Simulation summary

## SiHBr* dissociation to SiH* + Br* at the (321) surface of molybdenum
optB88-vdW//rev-vdW-DF2 results
remark: not checked against measurements
reaction energy (each species adsorbed separately): -1.22 eV

## amorphous In-Ga-Zn oxide (In:Ga:Zn = 1:3:6), O atom (bonded to 1 Ga and 3 Zn; 3.38 Å from the defect) at interstitial H (charge +1; as a hydroxyl; nearest metals Zn at 2.2 Å, Zn at 2.4 Å, Zn at 2.4 Å, Ga at 2.6 Å and Zn at 2.8 Å)
r²SCAN results
remark: not checked against measurements; a learned potential made the glass; includes a lasting rearrangement of the glass; without the cell's charged background, about 0.2 eV higher per unit of positive charge; with the core hole its sign may differ
initial-state O 1s binding-energy shift (relative to its element's mean in the defect-free film): 0.45 eV
initial-state O 1s binding-energy shift (relative to the same atom without the defect): 0.09 eV

## alpha-Al2O3 (R-3c), S on O's site, net spin 0 μB at charge +4 and 1 μB at charge +3
r²SCAN results
remark: it has rearranged away from the named sites; one charge is never the lowest (negative U); an unsure charge correction
mass-weighted displacement ΔQ between the charge states (+4/+3): 3.16 amu^½ Å
largest displacement of an atom between the charge states (+4/+3): 0.39 Å

## CH2NH* dissociation to CHNH* + H* at the (10-15) surface of ruthenium
rev-vdW-DF2 results
remark: not checked against measurements
reaction energy (each species adsorbed separately): -0.42 eV

## polar orthorhombic (Pca21) ZrO2 with Ti on 6.25% of the cation sites, uniform cation-plane-crossing switching path through Pbcm (oxygen crosses), (111) film, ε_biax = -2%, one quasirandom Zr30Ti2O64 cell
r²SCAN+rVV10 results
remark: this method missed its lab check; real films switch at far lower fields
intrinsic coercive field from the path's steepest slope (forward): 11.9 MV/cm
intrinsic coercive field from the path's steepest slope (backward): 11.5 MV/cm

## interstitial H in amorphous In-Ga-Zn oxide (In:Ga:Zn = 5:1:6), charge -1, with H bonded to Zn at 1.68 Å, In at 1.96 Å, and 2.67 Å from the nearest O
r²SCAN results
remark: a learned potential made the glass; this method's wavenumbers just missed their lab check
highest harmonic wavenumber of H: 1425 cm-1
Bader charge of H: -0.45 e

## monoclinic HfO2 (P21/c), interstitial N next to interstitial N, charge +4, Ci symmetry, local vibrational mode: the 3rd highest of 5, shared by the defect's N and N
r²SCAN results
remark: its lab check passed, but had no case like this
isotope shift of the harmonic wavenumber (¹⁵N in place of ¹⁴N at both of the defect's N): -22.3 cm-1

## gaseous SnH3(OH), name: trihydrido(hydroxo)tin
binary-encounter-Bethe (BEB) theory on Hartree-Fock orbitals with an ωB97M-V threshold results
remark: not checked against measurements
electron-impact ionization rate coefficient (Maxwellian electrons, kT = 2 eV): 1.3e-16 m³/s
electron-impact ionization rate coefficient (Maxwellian electrons, kT = 3 eV): 1.2e-15 m³/s
electron-impact ionization rate coefficient (Maxwellian electrons, kT = 5 eV): 8.5e-15 m³/s
electron-impact ionization rate coefficient (Maxwellian electrons, kT = 10 eV): 4.6e-14 m³/s

## NH3 on Ge(111) whose top Ge atoms each carry one H, non-dissociative adsorption, θ = 0.80 nm⁻²
ωB97M-V//r²SCAN+rVV10 results
remark: not checked against measurements
adsorption energy (negative if bound): -0.19 eV

## CaGaN (calcium gallium nitride) (P4/nmm, No. 129), at the r2SCAN equilibrium geometry
LAK + Boltzmann transport with a constant mean free path results
remark: not checked against measurements
transverse orbital magnetoresistance Δρ/ρ (averaged over three axes, with field times mean free path at 100 T nm): 0.46 %
transverse orbital magnetoresistance Δρ/ρ (averaged over three axes, with field times mean free path at 1000 T nm): 24 %
longitudinal orbital magnetoresistance Δρ/ρ (averaged over three axes, with field times mean free path at 100 T nm): 0.12 %
longitudinal orbital magnetoresistance Δρ/ρ (averaged over three axes, with field times mean free path at 1000 T nm): 3.2 %

## the reaction Al(CH3)(Cp)* → Al(CH3)* + (Cp)* on Al/Sc-terminated Al3Sc(111)
optB88-vdW//rev-vdW-DF2 results
remark: this method puts whole depositions too far uphill
reaction energy (each species adsorbed separately): -0.87 eV

## neutral Be atom interacting with a neutral Mo atom in vacuum, lowest-lying state found, central collision (b = 0), energy in the centre-of-mass frame
scalar-relativistic r²SCAN results
remark: not checked against measurements
distance of closest approach (at 1000 eV): 0.3529 Å
distance of closest approach (at 3000 eV): 0.211 Å